Within HSE06, the vanadium interstitial in Si (charge 0, spin 5/2, about Td symmetry, nucleus: Si with 4 Si at 2.31 to 2.35 Å, 4.8 Å from the atom with the most spin, mean of 4 alike) (remark: the ground state is unsure) is found to have a Voronoi atomic spin population ρ of 0.018 electrons, a net s-electron spin within the atom's projector augmented-wave sphere of 0.001 electrons, a PAW-sphere p spin population of the atom of -0.006 electrons and a d-projected spin magnetization within the atom's PAW sphere of 0.005 electrons.